DFT results

Zr2InN (P63/mmc), S substituting for N, 1 in 8 / MS0 (remark: doubtful: it includes the strain energy of another functional's geometry) / substitutional energy 1.5 eV
Tl$_6$SI$_4$ (P4/mnc, no. 128), neutral I vacancy defect, 44-atom cell, from the pure elements / r²SCAN (remark: doubtful: a missing or small moment may come from starting with too little spin, or none) / formation energy 3.0 eV
TaCr$_2$S$_6$ (P$\bar{3}$1m, no. 162) / vdW-DF-cx / D(E) averaged from about 0.4 eV below to about 0.4 eV above E$_F$ 0.450 states/eV per atom / spin polarization near the Fermi level 76.06 % / maximum local spin moment 2.619 μB
cubic PuAl$_3$, neutral Pu vacancy defect, 32-atom cell, Pu-rich / LDA / formation energy 2.9 eV
In$_3$GaTeSe$_3$, two-dimensional structure / GGA-PBEsol (remark: doubtful) / EA 4.4 eV
UPt (Cmcm), (001) surface, 7.9 Å film / GGA-PBEsol / theoretical energy band gap 0.0 eV [expt.: bulk UPt (phase not stated): band gap = 0 eV (a metal, no gap)]
(100) KP surface (P2$_1$2$_1$2$_1$, no. 19), 9.0 Å film / GGA-PBEsol / surface energy 0.4 J/m²
(100) TiAl$_6$ surface (C2/m, no. 12), 4.7 Å film / PBEsol+DMFT / largest local d moment surviving at long times in the paramagnet 0.313 μB / max. instantaneous d moment 1.674 μB / quasiparticle mass renormalization 1.137
Ag$_7$Al$_3$ (P1, no. 1), neutral Al vacancy defect (site 3 of 3), 30-atom cell / r²SCAN / average displacement of first-nearest-neighbor atoms away from the defect site -0.021 Å / largest host-atom relaxation distance 0.084 Å
Y$_5$Ru$_4$Ni (P4/mmm, no. 123) / r2SCAN+rVV10 / mean atomic volume 19 Å³ per atom
FeNb$_2$Te$_5$S (Cm, no. 8) / rVV10 / average distance between S and its 3 nearest neighbours 2.573 Å / average distance between Te and its 3 nearest neighbours 2.809 Å
ZnIn2Se4 (P-42m), P substituting for Se, 1 in 16 / r2SCAN+rVV10 / M$_{tot}$ per cell 1 μB / maximum local spin moment 0.469 μB